First-principles data

Task: estimate the r²SCAN result for Ti2IrN (R-3m).
Answer: atomic volume 12 Å3/atom